Computed values

Q: What does r²SCAN+SOC give for Li4I3Br (Pmn21)?
A: The magnitude of the valence-band spin splitting is 0.00 meV and the magnitude of the conduction-band spin splitting is 0.00 meV.